With r2SCAN+rVV10, we obtain for a free-standing (-111) slab of monoclinic (P21/c) ZrO2 with 5 cation layers (after replacement of 4 O with 4 NH per 44 Å² on each of the two surfaces) (remark: not checked against measurements) a d_1,2 (cation layers numbered from the surface, mean of both surfaces) of 3.143 Å and a d_2,3 (cation layers numbered from the surface, mean of both surfaces) of 3.178 Å.
With r2SCAN+rVV10, we obtain for a free-standing (001) slab of polar orthorhombic (Pca21) Hf0.5Zr0.5O2 with 6 cation layers (spontaneous polarization along c, Hf/Zr/Hf/Zr plane sequence, 3 H2O/26 Å² adsorbed on each face, 1 H⁺/26 Å² shifted from the + face to the − face) (remark: not checked against measurements) an interlayer spacing between cation layers 1 and 2 (numbered from the positively polarized surface) of 2.523 Å, an interlayer spacing between cation layers 2 and 3 (numbered from the positively polarized surface) of 2.517 Å, an interlayer spacing between cation layers 3 and 4 (numbered from the positively polarized surface) of 2.525 Å, an interlayer spacing between cation layers 4 and 5 (numbered from the positively polarized surface) of 2.532 Å and an interlayer spacing between cation layers 5 and 6 (numbered from the positively polarized surface) of 2.510 Å.
Calculations on a free-standing (101) film of 12 cation layers cut from non-polar orthorhombic (Pbcn) HfO2 (indexed on a 4.9 × 5.7 × 5.2 Å cell, bare) with r2SCAN+rVV10 (remark: not checked against measurements) yield a d_1,2 (cation layers numbered from the surface, mean of both surfaces) of 1.190 Å, a d_2,3 (cation layers numbered from the surface, mean of both surfaces) of 2.100 Å, a d_3,4 (cation layers numbered from the surface, mean of both surfaces) of 1.667 Å, a d_4,5 (cation layers numbered from the surface, mean of both surfaces) of 1.850 Å, a d_5,6 (cation layers numbered from the surface, mean of both surfaces) of 1.746 Å and a d_6,7 (cation layers numbered from the surface, mean of both surfaces) of 1.817 Å.